Computed values

Crystal	System	Theory	Remark	Electronic contribution to the reaction energy [eV]	Gibbs free energy change at 200 °C for gaseous reactants and products each at 1 bar [eV]	Gibbs free energy change at 300 °C for gaseous reactants and products each at 1 bar [eV]	Gibbs free energy change at 400 °C for gaseous reactants and products each at 1 bar [eV]
the reaction Ru(tmm)(CO)3(g) + 2 N2H4(g) → Ru(s) + 2 C2H4(g) + 3 CO(g) + 3 H2(g) + 2 N2(g)	tmm: trimethylenemethane	optB88-vdW//rev-vdW-DF2	this method missed its lab check, putting depositions too far uphill	1.91	-3.80	-4.78	-5.75
reaction Mo(acac)3(g) + 1/4 Al(CH3)3(g) → Mo(s) + 1/4 Al(acac)(CH3)2(g) + 5/2 CH3CHCHC(CH3)O(g) + 3/2 CO2(g)	acac: acetylacetonate	r2SCAN+rVV10//rev-vdW-DF2	this method missed its lab check, putting depositions too far uphill	2.34	-0.23	-0.73	-1.23
reaction Rh(Me-amd)(CO)2(g) + 4 H2O(g) → Rh(s) + 2 CO2(g) + 2 HCN(g) + 2 CO(g) + 15/2 H2(g)	Me-amd: N,N'-dimethylacetamidinate	r2SCAN+rVV10//rev-vdW-DF2	this method missed its lab check, putting depositions too far uphill	7.58	0.88	-0.17	-1.24